DFT results

r²SCAN predicts that B3 Co2 Ta1 (No. 62) has a mean interband contribution to Im ε between 800 and 2500 nm of 47.0, an average 700–1350 nm optical absorption per particle volume for a small spherical nanoparticle in water of 4.3 μm² per μm³ and an average 400–700 nm optical absorption per particle volume for a small spherical nanoparticle in water of 13.6 μm² per μm³.
r²SCAN gives In5 Ir1 Sr1 (No. 123) a mean interband contribution to Im ε between 800 and 2500 nm of 34.2, an average 700–1350 nm optical absorption per particle volume for a small spherical nanoparticle in water of 4.0 μm² per μm³ and an average 400–700 nm optical absorption per particle volume for a small spherical nanoparticle in water of 17.1 μm² per μm³.
r2SCAN+rVV10 predicts that Bi3 In3 Y10 (No. 189) has a mean interband contribution to Im ε between 800 and 2500 nm of 24.9, an average 700–1350 nm optical absorption per particle volume for a small spherical nanoparticle in water of 5.3 μm² per μm³ and an average 400–700 nm optical absorption per particle volume for a small spherical nanoparticle in water of 17.4 μm² per μm³.
r²SCAN gives Mg1 N1 Zr3 (No. 221) a mean interband contribution to Im ε between 800 and 2500 nm of 26.9, an average 700–1350 nm optical absorption per particle volume for a small spherical nanoparticle in water of 5.5 μm² per μm³ and an average 400–700 nm optical absorption per particle volume for a small spherical nanoparticle in water of 14.6 μm² per μm³.
r²SCAN predicts that Sr2Zn2Al (Immm) has a mean interband contribution to Im ε between 800 and 2500 nm of 28.1, an average 700–1350 nm optical absorption per particle volume for a small spherical nanoparticle in water of 5.2 μm² per μm³ and an average 400–700 nm optical absorption per particle volume for a small spherical nanoparticle in water of 22.4 μm² per μm³.
GGA-PBEsol predicts that Ag2ZnSnTe3Se (Cm) (wavelength: 633, thickness: 10) has a mean interband contribution to Im ε between 800 and 2500 nm of 7.6.
r²SCAN gives Al1 Sc3 Si2 (No. 63) a mean interband contribution to Im ε between 800 and 2500 nm of 23.6, an average 700–1350 nm optical absorption per particle volume for a small spherical nanoparticle in water of 7.6 μm² per μm³ and an average 400–700 nm optical absorption per particle volume for a small spherical nanoparticle in water of 14.4 μm² per μm³.
r²SCAN predicts that C5 Ta2 Zr4 (No. 12) has a mean interband contribution to Im ε between 800 and 2500 nm of 25.3, an average 700–1350 nm optical absorption per particle volume for a small spherical nanoparticle in water of 6.2 μm² per μm³ and an average 400–700 nm optical absorption per particle volume for a small spherical nanoparticle in water of 15.8 μm² per μm³.
r2SCAN+rVV10 gives L12 Fe3Ge a mean interband contribution to Im ε between 800 and 2500 nm of 31.2, an average 700–1350 nm optical absorption per particle volume for a small spherical nanoparticle in water of 5.2 μm² per μm³ and an average 400–700 nm optical absorption per particle volume for a small spherical nanoparticle in water of 17.6 μm² per μm³.
r²SCAN predicts that MnCoP (Pnma) has a mean interband contribution to Im ε between 800 and 2500 nm of 32.2, an average 700–1350 nm optical absorption per particle volume for a small spherical nanoparticle in water of 3.8 μm² per μm³ and an average 400–700 nm optical absorption per particle volume for a small spherical nanoparticle in water of 13.2 μm² per μm³.
r²SCAN predicts that B1 Fe1 Tb1 (No. 129) has a mean interband contribution to Im ε between 800 and 2500 nm of 31.0, an average 700–1350 nm optical absorption per particle volume for a small spherical nanoparticle in water of 6.3 μm² per μm³ and an average 400–700 nm optical absorption per particle volume for a small spherical nanoparticle in water of 18.1 μm² per μm³.
r2SCAN+rVV10 gives C5 Hf6 (No. 12) a mean interband contribution to Im ε between 800 and 2500 nm of 16.0, an average 700–1350 nm optical absorption per particle volume for a small spherical nanoparticle in water of 7.2 μm² per μm³ and an average 400–700 nm optical absorption per particle volume for a small spherical nanoparticle in water of 14.3 μm² per μm³.
r²SCAN predicts that Mn3 Pt1 Ti4 (No. 47) has a mean interband contribution to Im ε between 800 and 2500 nm of 37.2, an average 700–1350 nm optical absorption per particle volume for a small spherical nanoparticle in water of 4.0 μm² per μm³ and an average 400–700 nm optical absorption per particle volume for a small spherical nanoparticle in water of 9.9 μm² per μm³.